{"formula": "GaMe3 adsorbed on fluorinated bixbyite In2O3(111), with 10.1 F per nm²", "case": "coverage 0.56 per nm², reacted: split into GaC2H6 (on F) and CH3 (on In), 1 Ga-C bond opened", "xc": "ωB97M-V//r2SCAN+rVV10", "remark": "not checked against measurements; one of several forms of this termination; other products may be lower", "ΔE_ads, reactive, from the gas phase (exothermic < 0) [eV]": -2.49}
{"formula": "Cl2 on trimethylsilylated α-cristobalite SiO2(101) (2.4 OSiMe3 and 2.4 OH per nm²)", "case": "coverage 0.61 per nm², reacted: split into CH3Cl (with CH3 from the surface, unbound) and Cl (on Si), 1 Cl-Cl bond opened", "xc": "rev-vdW-DF2//r2SCAN+rVV10", "remark": "not checked against measurements; one of several forms of this termination; other products may be lower", "ΔE_ads, reactive, from the gas phase (exothermic < 0) [eV]": -2.46}
{"formula": "Hf(NMe2)4 adsorbed on hydroxylated anatase TiO2(001), with 4.7 terminal OH per nm²", "case": "coverage 0.78 per nm², reacted: HfC8H25N4 (with H from the surface, on O and Ti)", "xc": "RPBE-D3//r2SCAN+rVV10", "remark": "not checked against measurements; the real surface's reconstruction is left out; other products may be lower", "ΔE_ads, reactive, from the gas phase (exothermic < 0) [eV]": -2.24}
{"formula": "AlMe3 adsorbed on bare monoclinic HfO2(001)", "case": "coverage 0.95 per nm², reacted: split into AlC2H6 (on Hf and O) and CH3 (on Hf), 1 Al-C bond opened", "xc": "ωB97M-V//r2SCAN+rVV10", "remark": "not checked against measurements; counts from the monomer, though the vapour can be largely dimers; the surface is metastable, as it has a lower form; other products may be lower", "ΔE_ads, reactive, from the gas phase (exothermic < 0) [eV]": -3.85}
{"formula": "CF2 adsorbed on hydroxylated wurtzite ZnO(0001), with 5.6 bridging OH per nm²", "case": "coverage 0.92 per nm², reacted: split into CF (on O and Zn) and F (on Zn), 1 C-F bond opened", "xc": "rev-vdW-DF2//r2SCAN+rVV10", "remark": "not checked against measurements; the slab has an unscreened polarization field; other products may be lower", "ΔE_ads, reactive, from the gas phase (exothermic < 0) [eV]": -3.62}
{"formula": "ZnEt2 adsorbed on Ge(100)-(2×1), with one H on each dimer atom", "case": "coverage 0.78 per nm², reacted: split into ZnC2H5 (on Ge) and C2H5 (on Ge), 1 Zn-C bond opened", "xc": "HSE06-D3//r2SCAN+rVV10", "remark": "not checked against measurements; other products may be lower", "ΔE_ads, reactive, from the gas phase (exothermic < 0) [eV]": -0.93}
{"formula": "PH3* on rutile SnO2(110) fluorinated with 4.7 on-top and 4.7 bridging F per nm²", "case": "coverage 0.78 per nm², reacted: PH3F (with F from the surface, on F)", "xc": "rev-vdW-DF2//r2SCAN+rVV10", "remark": "not checked against measurements; electrons probably enter the slab's conduction band, so it's sensitive to the cell and method; depends on the slab's thickness; other products may be lower", "ΔE_ads, reactive, from the gas phase (exothermic < 0) [eV]": -1.40}
{"formula": "HCl adsorbed on GaN(0001), with H on three in four of the top Ga atoms", "case": "coverage 0.95 per nm², reacted: split into Cl (on Ga) and H2 (with H from the surface, unbound), 1 Cl-H bond opened", "xc": "ωB97M-V//r2SCAN+rVV10", "remark": "not checked against measurements; the slab has an unscreened polarization field; other products may be lower", "ΔE_ads, reactive, from the gas phase (exothermic < 0) [eV]": -1.45}
{"formula": "SiMe3(OMe) adsorbed on bare Si(100), with buckled dimers (p(2×2))", "case": "coverage 0.85 per nm², reacted: split into SiC3H9O (on Si) and CH3 (on Si), 1 C-O bond opened", "xc": "ωB97M-V//r2SCAN+rVV10", "remark": "the same calculation in r2SCAN+rVV10 missed its lab check; other products may be lower", "ΔE_ads, reactive, from the gas phase (exothermic < 0) [eV]": -4.49}
{"formula": "EtSH adsorbed on bare Ru(0001)", "case": "coverage 0.99 per nm², reacted: split into C2H5S (on Ru) and H (on Ru), 1 S-H bond opened", "xc": "rev-vdW-DF2", "remark": "the same calculation in r2SCAN+rVV10 missed its lab check; other products may be lower", "ΔE_ads, reactive, from the gas phase (exothermic < 0) [eV]": -3.06}
{"formula": "Si2Cl6 adsorbed on amorphous InGaZnO4 with 6.9 OH per nm²", "case": "coverage 0.86 per nm², reacted: split into Si2Cl5 (on O) and Cl (on Ga), 1 Si-Cl bond opened", "xc": "HSE06-D3//r2SCAN+rVV10", "remark": "not checked against measurements; one small patch, and a learned potential made the glass; the surface is metastable, as it has a lower form; other products may be lower", "ΔE_ads, reactive, from the gas phase (exothermic < 0) [eV]": -2.54}
{"formula": "SiCl4 adsorbate on the clean (111) surface of iridium", "case": "coverage 0.98 per nm², reacted: split into SiCl3 (on Ir) and Cl (on Ir), 1 Si-Cl bond opened", "xc": "r2SCAN+rVV10", "remark": "this method missed its lab check; other products may be lower", "ΔE_ads, reactive, from the gas phase (exothermic < 0) [eV]": -2.10}
{"formula": "HfCp(NMe2)3 adsorbed on bare TiN(111), ending in Ti", "case": "coverage 0.68 per nm², reacted: split into HfC11H20N3 (on Ti) and 3 × H (on Ti), 3 Hf-C and 4 C-H bonds opened and 1 Hf-H bond formed", "xc": "vdW-DF2", "remark": "the same calculation in r2SCAN+rVV10 missed its lab check; other products may be lower", "ΔE_ads, reactive, from the gas phase (exothermic < 0) [eV]": -7.68}
{"formula": "SiCl4 adsorbate on the clean (0001) surface of cobalt", "case": "coverage 1.19 per nm², reacted: split into SiCl2 (on Co) and 2 × Cl (on Co), 2 Si-Cl bonds opened", "xc": "r2SCAN+rVV10", "remark": "this method missed its lab check; other products may be lower", "ΔE_ads, reactive, from the gas phase (exothermic < 0) [eV]": -2.73}
{"formula": "SiMe3(OEt) adsorbed on bare monoclinic WO3(001)", "case": "coverage 0.92 per nm², reacted: split into SiC4H11O (on O) and CH3O (with O from the surface, unbound), 1 Si-C bond opened", "xc": "RPBE-D3//r2SCAN+rVV10", "remark": "not checked against measurements; electrons probably enter the slab's conduction band, so it's sensitive to the cell and method; other products may be lower", "ΔE_ads, reactive, from the gas phase (exothermic < 0) [eV]": -0.98}
{"formula": "OH adsorbed on hydroxylated α-Al2O3(0001), with 15.3 bridging OH per nm²", "case": "coverage 0.73 per nm², reacted: OH2 (with H from the surface, unbound)", "xc": "ωB97M-V//r2SCAN+rVV10", "remark": "not checked against measurements; other products may be lower", "ΔE_ads, reactive, from the gas phase (exothermic < 0) [eV]": -0.83}